Computed values

crystal	case	method	remark	result
the reaction SiCl3* → SiCl2* + Cl* on Co(0001)	-	rev-vdW-DF2	this method missed its lab check	transition-state energy relative to the adsorbed reactant 0.07 eV
*TaBr<sub>4</sub> → *TaBr<sub>3</sub> + *Br on Al<sub>3</sub>Ta(110) (Al-terminated)	-	RPBE//rev-vdW-DF2	-	transition-state energy relative to the adsorbed reactant 0.30 eV
reaction Ti(N(CH3)2)2* → Ti(CH3NCH2)(N(CH3)2)* + H* on Si/Ti-terminated C54-TiSi2(131) (axes a < b < c)	-	RPBE//rev-vdW-DF2	-	transition-state energy relative to the adsorbed reactant 0.66 eV
dissociation of adsorbed W(CH<sub>3</sub>)Br into adsorbed W(CH<sub>3</sub>) and Br on W(110)	-	rev-vdW-DF2	this method missed its lab check	transition-state energy relative to the adsorbed reactant 0.47 eV
dissociation of adsorbed CH<sub>3</sub>CHCH<sub>2</sub> into adsorbed CH<sub>2</sub>CHCH<sub>2</sub> and H on Ir(111)	-	rev-vdW-DF2	this method missed its lab check	transition-state energy relative to the adsorbed reactant 0.54 eV; saddle-point energy with respect to the gaseous reactant -0.82 eV
reaction cyclo[CH2CH2CH2CHCHCH]* → chd* + H* on Al-terminated RuAl(100)	chd: 1,3-cyclohexadiene	optB88-vdW//rev-vdW-DF2	the same calculation in rev-vdW-DF2 missed its lab check	transition-state energy relative to the adsorbed reactant 1.26 eV
SiIOCH(CH<sub>2</sub>N(CH<sub>3</sub>)<sub>2</sub>)(CH<sub>3</sub>)* dissociation to SiI* + dmap* over NiSi(111) (Ni/Si termination)	dmap: 1-dimethylamino-2-propoxide	optB88-vdW//rev-vdW-DF2	the same calculation in rev-vdW-DF2 missed its lab check; close to its periodic image, so may depend on the cell's size; the barrier may be too low, as DFT didn't follow the whole path	transition-state energy relative to the adsorbed reactant 0.12 eV
dissociation step *Al(CH<sub>3</sub>)<sub>2</sub>Cl → *Al(CH<sub>3</sub>)Cl + *CH<sub>3</sub> on the (111) facet of Rh	-	RPBE//rev-vdW-DF2	it probably has a faster way to split	transition-state energy relative to the adsorbed reactant 0.04 eV; saddle-point energy with respect to the gaseous reactant -0.62 eV
reaction HMe-amd* → Me-amd* + H* on Si-terminated MnP-type RhSi(011) (axes b < a < c)	HMe-amd: N,N'-dimethylacetamidine, Me-amd: N,N'-dimethylacetamidinate	rev-vdW-DF2	this method missed its lab check	transition-state energy relative to the adsorbed reactant 0.71 eV; saddle-point energy with respect to the gaseous reactant -1.37 eV
the reaction CH3NH* → CH2NH* + H* on Si-terminated NbSi2(10-12)	-	rev-vdW-DF2	this method missed its lab check	transition-state energy relative to the adsorbed reactant 1.36 eV
the reaction CH2C(CH2)NH* → CH2C(CH2)N* + H* on Ni-terminated δ-Ni2Si(100) (axes b < a < c)	-	r²SCAN+rVV10//rev-vdW-DF2	the same calculation in rev-vdW-DF2 missed its lab check	transition-state energy relative to the adsorbed reactant 1.14 eV
H<sub>2</sub>* → 2 H* on Ni(111)	-	rev-vdW-DF2	this method missed its lab check; it probably has a faster way to split	transition-state energy relative to the adsorbed reactant 0.07 eV; saddle-point energy with respect to the gaseous reactant -0.19 eV
dissociation of adsorbed Al(Me-amd)I2 into adsorbed AlI<sub>2</sub> and adsorbed Me-amd on the Al/Co-terminated (110) surface of CoAl	Me-amd: N,N'-dimethylacetamidinate	optB88-vdW//rev-vdW-DF2	the same calculation in rev-vdW-DF2 missed its lab check; an adsorbate has partly split; close to its periodic image, so may depend on the cell's size; only an estimate, as no saddle converged; further bonds break past the saddle	transition-state energy relative to the adsorbed reactant 2.68 eV
dissociation step *CH<sub>2</sub>C(C)O → *CH<sub>2</sub> + *CCO on the (0001) facet of Ru	-	r²SCAN+rVV10//rev-vdW-DF2	the same calculation in rev-vdW-DF2 missed its lab check	transition-state energy relative to the adsorbed reactant 0.63 eV
decomposition of surface-bound Ta(CH<sub>3</sub>)Cl<sub>2</sub> to surface-bound TaCl<sub>2</sub> and CH<sub>3</sub> on silicon-terminated TaSi<sub>2</sub>(10-12)	-	optB88-vdW//rev-vdW-DF2	the same calculation in rev-vdW-DF2 missed its lab check; the surface itself rearranges	transition-state energy relative to the adsorbed reactant 0.64 eV
the reaction SiBr* → Br* + Si* on Mo(321)	-	RPBE//rev-vdW-DF2	the saddle is mainly another motion than the bond's breaking	transition-state energy relative to the adsorbed reactant 0.35 eV